DFT results

Within r²SCAN+U+SOC, holes in layered lithium cobaltate [R-3m, No. 166] is found to have a maximum power factor divided by relaxation time at 300 K of 29 ×10¹⁰ W/(m K² s), a maximum power factor divided by relaxation time at 600 K of 46 ×10¹⁰ W/(m K² s) and a maximum power factor divided by relaxation time at 900 K of 55 ×10¹⁰ W/(m K² s).